HSE run on Cu2ZnSiSe3Te (space group Cm), neutral Zn on the Si site (Zn_Si), pure-element reservoirs, 32-atom supercell (remark: doubtful: it includes the strain energy of another functional's geometry) finished: formation energy = 0.82 eV
r²SCAN run on MgYZn (space group P31m), Al substituting for Mg, 1 in 9 finished: lattice constant a = 7.502 Å, lattice constant c = 4.102 Å, mean distance from the doped site to its 12 nearest neighbours = 3.120 Å, change in volume per atom = -1.401 %
GGA-PBEsol run on W2Pt4Ni3, (100) film, about 8 Å thick (on the ordered crystal's own axes), with Co for the outermost Ni finished: work function = 4.38 eV
GGA-PBEsol run on Sn2GeSiO8 (space group Imm2), (010) surface, 9.7 Å film finished: ionization energy = 7.04 eV
revTPSS run on FeC6Sn2N6 (space group P-3) finished: mean electron effective mass = 1.97 m_e
HSE run on Mg4SeTe3 (space group R3m), (11-20) surface, 11.2 Å film finished: calculated band gap = 3.23 eV
r²SCAN run on PdAu4In (space group C2/m), neutral missing Au atom (v_Au) (next to 7 Au, 3 In and 2 Pd), supercell size: 36 atoms finished: density of states within about 0.4 eV of the Fermi level = 0.307 states/eV per atom
GGA-PBEsol run on La2AgP2O(110) (space group C2/m), 8.0 Å thick film finished: ionization energy = 3.19 eV
MACE-MPA-0 (machine-learned potential) run on CsRb2K2LiBi2 (space group R-3m) finished: elastic constant C44 = 2.97 GPa, highest zone-centre vibration of the computed cell = 413.5 cm⁻¹, energy of mixing from Rb3K2LiBi2 and Cs3K2LiBi2 in the R-3m structure = -3.488 meV/atom, Poisson's ratio (Hill average) = 0.314
GGA-PBEsol run on Cs2AgAuBr6 (space group I4/mmm) finished: volume = 32.6 Å³/atom
GGA-PBEsol run on Mo15Co (space group Pm-3m), neutral missing Mo atom (v_Mo) (site 4 of 4), 32-site supercell, μ_Mo at the Mo-rich limit finished: formation energy = 2.72 eV
GGA-PBEsol run on YCuO3 (space group Pbcm), (010) surface, 12.1 Å film finished: ionization energy = 5.45 eV